DFT results

Within PET-OMat-S+D3(BJ) (machine-learned potential), a neutral Sn self-interstitial in ZrSn4S10 (P-3m1) (relative to the pure elements, supercell of 45 atoms) is found to have a formation energy of 0.4 eV.